Simulation summary

HSE06 on r2SCAN geometries gives an H atom (of a hydroxyl; nearest O at 0.964 and 1.92 Å; its O has Ga at 2.09 Å (which has 5 O), In at 2.13 Å (6 O), In at 2.48 Å (5 O)) at interstitial H (charge -1; as a hydroxyl; nearest metals Ga at 2.3 Å, Ga at 2.4 Å, In at 2.5 Å, Ga at 2.6 Å and In at 2.9 Å) in amorphous In-Ga-Zn oxide (In:Ga:Zn = 1:2:1) (remark: such values missed their lab check, which had only other elements; a learned potential made the glass; metals trap two of the electrons, and in HSE06 such forms are almost never as stable as charge +1; includes a lasting rearrangement of the glass) a C_Q(²H) of 0.299 MHz and an asymmetry parameter of the nuclear quadrupole interaction of 0.04.
r2SCAN meta-GGA predicts that a Ga atom (bonded to 6 O; 3.89 Å from the defect) at interstitial H (charge -1; as H on metal; nearest metals In at 1.9 Å, In at 2.0 Å, In at 2.3 Å, Ga at 3.2 Å and In at 3.3 Å) in amorphous In-Ga oxide (In:Ga = 2:1) (remark: not checked against measurements; a learned potential made the glass; usually not the lowest form at this charge; without the cell's charged background, about 0.2 eV higher per unit of positive charge; with the core hole its sign may differ) has an initial-state Ga 1s core-level binding energy shift relative to the Ga average in the defect-free film of 0.00 eV and a change in the atom's initial-state Ga 1s binding energy on introducing the defect of -0.11 eV.
r2SCAN+rVV10 predicts that a 2-atom Rh cluster on hydroxylated monoclinic HfO2(-111), with 2.3 terminal OH and 2.3 bridging OH per nm² (lowest heaped or upright form) has a smallest Rh-Rh separation within the cluster of 2.41 Å, a nearest-neighbour distance to surface O of 2.06 Å, a net Bader charge of the cluster of 0.03 e, a net spin magnetisation of the cluster by Hirshfeld partitioning of 2.0 μ_B and a cluster adhesion energy referenced to the unrelaxed gas-phase cluster in its supported shape (positive means bound) of 2.61 eV.
r2SCAN+rVV10 predicts that an As dangling bond (backed by one As, one Ga and one In) near the interface of Al2O3 on As-terminated In0.5Ga0.5As(001) (1.4 Å into the In0.5Ga0.5As from interface 2, the lower As-terminated (001) face of In0.5Ga0.5As against Al2O3, total charge 0, reaction: As-H + H′2 → As-H′ + HH′) (remark: one path at one site in one model; an end point may not be fully relaxed; not checked against measurements) has an energy of the final configuration relative to an isolated uncharged passivated centre and one H2 molecule in vacuum of 0.04 eV.
r2SCAN meta-GGA gives B on the Si site in 3C-SiC (F-43m, no. 216) a minimum B–C interatomic distance in charge state 0 of 1.67 Å and a magnitude of the B displacement from its lattice site for defect charge 0 of 0.28 Å.
GGA-PBEsol predicts that a single W adatom at a square-microfacet (A-type) step on the Mg(0001) surface (remark: the same calculation in r2SCAN+rVV10 missed its lab check on barriers; the adatom is metastable, as it's lower once it enters or rearranges the surface) has a ledge diffusion barrier, hopping at the foot of the step of 0.461 eV.
HSE06 ΔSCF on r2SCAN+rVV10 geometries predicts that a Br atom (bonded to H, and to Zr of the surface) of intact adsorbed HBr on clean (-111)-oriented monoclinic ZrO2 surface (adsorption density 0.75 nm⁻²) (remark: not checked against measurements; at best metastable, as a reacted form is lower) has a ΔBE(Br 3d5/2) vs. Br bonded to H in HBr(g) of -0.56 eV.
RPBE//rev-vdW-DF2 predicts that the reaction Ru(C2H5)Cp(CO)2* → Ru(C2H5)Cp(CO)* + CO* on Ru(10-11) (remark: the saddle is mainly another motion than the bond's breaking) has an activation energy from the adsorbed reactant of 0.18 eV.
HSE06-D3(BJ)//r2SCAN+rVV10 predicts that the reaction Hf* + 4 F* + 2 CH3OH(g) → Hf vacancy + HfF2(OCH3)2(g) + 2 HF(g) at a top Hf atom (originally bonded to 6 F; already out on the surface, 6.3 Å from its lattice site) on fluorinated m-HfO2(-111), F areal density 18.3 × 10¹⁴ cm⁻² (reconstructed surface, 1.31 nm² cell) (remark: r2SCAN+rVV10 missed its lab check on which materials etch; the surface has many rebuilt forms, and lower ones may exist; the surface is metastable, as it has a lower form) has an overall reaction energy per atom removed of 3.18 eV.
r2SCAN meta-GGA gives Ta in an interstitial position in hexagonal GaN (defect charge of +3) (remark: metastable, as the same atoms form a lower defect) a Bader partial charge q on one gallium atom lying 1.2 Å from the defect center of 0.86 e, a Bader partial charge q on one nitrogen atom lying 1.8 Å from the defect center of -1.60 e, a mean QTAIM charge q(N) of 2 atoms 2.1 Å from the centre of the defect of -1.59 e, a mean QTAIM charge q(Ga) of 2 atoms 2.6 Å from the centre of the defect of 1.59 e, a mean QTAIM charge q(N) of 2 atoms 2.8 Å from the centre of the defect of -1.62 e and a mean QTAIM charge q(Ga) of 2 atoms 2.9 Å from the centre of the defect of 1.56 e.
r2SCAN meta-GGA gives an In atom (bonded to 5 O; to 6 O without the defect; 2.90 Å from the defect) at interstitial H (charge -1; as a hydroxyl; nearest metals Ga at 2.4 Å, Ga at 2.6 Å, In at 2.7 Å, Ga at 2.9 Å and In at 2.9 Å) in a-In-Ga-O (cation ratio In:Ga = 1:2) (remark: such values missed their lab check, which had only other elements; a learned potential made the glass; metals trap two of the electrons, and in HSE06 such forms are almost never as stable as charge +1; includes a lasting rearrangement of the glass) a ¹¹⁵In C_Q of 384 MHz and an asymmetry parameter of the nuclear quadrupole interaction of 0.46.
r2SCAN-D4/SMD//B3LYP-D4 with no outer waters gives the aqueous conversion of [Hf(C2H5O2)(OH)5]²⁻ (octahedral, singlet, ligand bound by 1 alcohol O, protonated at alcohol O) to [Hf(C2H4O2)(OH)4]²⁻ (octahedral, singlet, ligand bound by 2 alcohol O) (balanced by liquid water; ligand, in any protonation state: ethylene glycol) (remark: not checked against measurements) a standard Gibbs energy change (ΔG°, 25 °C) of -3.6 kJ mol⁻¹.
r2SCAN ΔSCF on r2SCAN+rVV10 geometries gives a Ga atom (bonded to 3 C, and to Ge of the surface) of intact adsorbed GaEt3 on bare Ge(100) in the p(2×2) buckled-dimer reconstruction (adsorption density 0.78 nm⁻²) (remark: its lab check passed, but had no case like this; its calibration, in a metal, may not carry over; at best metastable, as a reacted form is lower) a Ga 2p3/2 BE (vs. E_vac of the adsorbate-free surface, one-point calibration to experiment) of 1120.48 eV.
r2SCAN+rVV10 predicts that a surface O atom (bonded to Si, and to Si of the adsorbate; 0.1 Å above the adsorbate-free surface's top heavy atom) beside the adsorbed product of the step O-SiH2(NHtBu)* + OH → O-SiH(NHtBu)(OH)* + H (earlier: SiH2(NHtBu)2 binds at O-H and loses NHtBu as tBuNH2) on hydroxylated α-cristobalite SiO2(101) (single silanols, 4.9 OH/nm²) (adsorption density 0.61 nm⁻²) (remark: the product may have lower forms) has a d_O-Si of 1.61 Å and a r(O_surf–Si_ads) of 1.63 Å.
GGA-PBEsol predicts that the band of the symmetric N-H stretch of weakly hydrogen-bonded NH2 bonded to Hf and Si (the higher in wavenumber of 2 such; one mode per cell) at the reacting site after the step N-HfCl2(NH2)* + NH3 → N-HfCl(NH2)2* + HCl (earlier: HfCl4 binds at N-H and loses Cl as HCl, then NH3 replaces the grafted group's Cl with NH2, releasing HCl) on NH2/NH-terminated β-Si3N4(0001) (6.0 NH2 nm⁻², 6.0 NH nm⁻²) (in-plane cell area of 1.5 nm²) (remark: not checked against measurements; the product may have lower forms; rough, from few k-points) has an integrated IR absorption intensity per cell, summed over both in-plane polarisations of 51 km/mol.
r2SCAN meta-GGA gives Ge on the Si site in sinoite (Si2N2O) (charge -2, atom: Ge with 1 O at 1.83 Å and 2 N at 2.03 to 2.04 Å, part of the defect) (remark: metastable, as the same atoms form a lower defect) a ground-state Bader charge of Ge of 1.21 e.
HSE06 (relaxed in HSE06) predicts that oxygen interstitial (O_i) in a-In-Ga-Zn-O with In:Ga:Zn = 2:1:2 (site hosting a peroxide anion at net defect charge 0, cation–O distances 1.88 Å (Ga) and 2.24 Å (In) for one atom, 2.19 and 2.24 Å (both In) for the other, electron chemical potential at the CBM, ½O2 reference state) (remark: a learned potential made the glass; not checked against measurements, and a related check on crystals missed; one site in one model) has a defect formation energy, q = 0 of 0.96 eV.
r2SCAN ΔSCF on r2SCAN+rVV10 geometries predicts that a C atom (in C2H6Al; bonded to 3 H and Al; C-Al 1.95 Å) of the adsorbed product of the step O-H* + AlMe3 → O-AlMe2* + CH4 on TiN(111), with a full layer of O in the places of the next N, and H on one O in three (coverage 1.08 per nm²) (remark: not checked against measurements; an idealized termination; the product may have lower forms) has an initial-state part of the C 1s shift (relative to C bonded to 3 H and Al in gaseous AlMe3, after adding the adsorbate-free surface's work function) of -1.09 eV.
r2SCAN+rVV10 gives P42/nmc-phase ZrO2 whose cation sites are 6.25% Al and whose anion sites are 3.12% H (zero stress, one Zr30Al2O62H2 special quasirandom structure (SQS)) a mean net Bader charge of Al of 2.59 e, a mean net Bader charge of Zr of 2.69 e, a mean net Bader charge of O of -1.36 e and a mean net Bader charge of H of -0.61 e.
CCSD(T)//ωB97X-D3(BJ) gives the gas-phase ion-pair formation e⁻ + BMe3(PMe3) → BMe2(PMe3)⁺ + CH3⁻ + e⁻ (remark: not checked against measurements) a 0 K thermochemical limit for the reaction of 8.39 eV.
rev-vdW-DF2 gives the reaction Ni(acac)* → Ni* + acac* on Al-terminated NiAl(100) (acac: acetylacetonate) (remark: this method puts whole depositions too far uphill) an energy change of the surface reaction, each species adsorbed on its own of -0.41 eV.
RPBE//r2SCAN+rVV10 predicts that the reaction GeH4(g) + H* → GeH3* + H2(g) (exchange with a surface group; the molecule's H atom bonds to the surface group's H atom, and the rest of the molecule stays on the surface) at a surface N adatom on AlN(0001) 2×2 (N adatoms, H-covered) (A = 1.00 nm² per surface cell) (remark: not checked against measurements; other bonds change too; the product isn't quite the equation's) has an E_rxn (separated products vs. separated reactants) of 2.51 eV and a desorption energy of the gaseous product of 0.01 eV.
HSE06 on r2SCAN+rVV10 geometries predicts that AlN (wurtzite), Zn content 8.33% and Ti content 8.33% of cation sites (ε = +2% (biaxial), (0001) film, Al40Zn4Ti4N48 SQS supercell, collective wurtzite-to-wurtzite inversion via the layered-hexagonal geometry) has a theoretical energy band gap (at the transition state) of 2.4 eV.
PW6B95-D3(BJ)//ωB97X-D3(BJ) (ωB97X-V for some structures) gives the gas-phase ligand exchange Ru(Me-amd)2(CO)2 + SiH(CH3)3 → RuH(Me-amd)(CO)2 + Si(CH3)3(N(C(CH3)(NCH3))(CH3)) (Me-amd: N,N'-dimethylacetamidinate) (remark: not checked against measurements) an enthalpy of reaction at 298 K of 12.3 kJ mol⁻¹.